With DFT (PBEsol), we obtain for MgMnTi$_4$O$_8$ (space group F$\bar{4}$3m, cubic) an electronic DOS in a window of about ±0.4 eV centered on the Fermi energy of 0.502 states/eV per atom, a spin polarization near E$_F$ of -16.02 % and a maximum site-projected spin moment of 3.963 μB.
Calculations on Hf$_3$VCN$_3$ (space group Amm2, orthorhombic) (moments aligned ferromagnetically) with DFT-LDA yield an electronic DOS in a window of about ±0.4 eV centered on the Fermi energy of 0.416 states/eV per atom, a spin polarization near E$_F$ of 1.48 % and a maximum site-projected spin moment of 0.127 μB.
Calculations on NbSiO4 (space group P2) with DFT (r2SCAN) yield an electronic DOS in a window of about ±0.4 eV centered on the Fermi energy of 0.305 states/eV per atom.
With PBE+D3(BJ), we obtain for Pt4S3Se3Te2 (space group Pm) an electronic DOS in a window of about ±0.4 eV centered on the Fermi energy of 0.256 states/eV per atom.
With r²SCAN+rVV10, we obtain for ZrWMo$_2$Se$_2$Te$_6$ (space group Pm, monoclinic) an electronic DOS in a window of about ±0.4 eV centered on the Fermi energy of 0.352 states/eV per atom.
Calculations on Au3Bi2PS6 (space group P-3m1) with PBE+D3(BJ) (remark: doubtful) yield an electronic DOS in a window of about ±0.4 eV centered on the Fermi energy of 0.253 states/eV per atom.
With DFT (PBEsol), we obtain for VCo$_2$NiSi$_8$ (space group P4/mmm, tetragonal) (at a pressure of 4 GPa) an electronic DOS in a window of about ±0.4 eV centered on the Fermi energy of 0.454 states/eV per atom.
Calculations on Ge$_5$C (space group P$\bar{6}$2m, hexagonal) (+1% biaxial strain parallel to (0001)) with DFT (PBE) yield an electronic DOS in a window of about ±0.4 eV centered on the Fermi energy of 0.087 states/eV per atom, an energy relative to the unstrained structure of 2.348 meV/atom and a direction-averaged in-plane stress σ$_{ip}$ (positive for tension) of 2.043 GPa.
Calculations on MnSeTe (space group P2$_1$/c, monoclinic) (-1.2% strain applied along the [001] axis) with DFT (PBEsol) yield an electronic DOS in a window of about ±0.4 eV centered on the Fermi energy of 0.700 states/eV per atom, a spin polarization near E$_F$ of 6.77 %, a maximum site-projected spin moment of 3.057 μB, an energy relative to the unstrained structure of 1.725 meV/atom and a σ (uniaxial, tension positive) of -2.007 GPa.
With DFT-LDA, we obtain for HfWTi$_2$O$_8$ (space group Pmmm, orthorhombic) (remark: doubtful) an electronic DOS in a window of about ±0.4 eV centered on the Fermi energy of 0.440 states/eV per atom.
Calculations on Fe3Co2Ni (space group P2/m) (+2% biaxial strain in the (100) plane) with DFT-LDA yield an electronic DOS in a window of about ±0.4 eV centered on the Fermi energy of 0.980 states/eV per atom, a spin polarization near E$_F$ of -64.18 % and a maximum site-projected spin moment of 2.744 μB.
Calculations on Te (space group Pm$\bar{3}$m, cubic) (starting from the Pm-3m structure) with r²SCAN+D3(BJ) yield an electronic DOS in a window of about ±0.4 eV centered on the Fermi energy of 0.551 states/eV per atom.
With LAK, we obtain for Re$_3$MoS$_5$Se$_3$ (space group Pm, monoclinic) an electronic DOS in a window of about ±0.4 eV centered on the Fermi energy of 0.329 states/eV per atom.
With DFT (PBE), we obtain for ZrTiTa4Si12 (space group P2) an electronic DOS in a window of about ±0.4 eV centered on the Fermi energy of 0.259 states/eV per atom.
With SCAN, we obtain for AuCoSn$_2$ (space group P3m1, trigonal) an electronic DOS in a window of about ±0.4 eV centered on the Fermi energy of 0.614 states/eV per atom.
With DFT (PBE), we obtain for Hf$_4$Co$_7$Ge$_6$ (space group Im$\bar{3}$m, cubic) (+1.5% biaxial strain parallel to (110)) an electronic DOS in a window of about ±0.4 eV centered on the Fermi energy of 0.498 states/eV per atom and an energy relative to the unstrained structure of 6.302 meV/atom.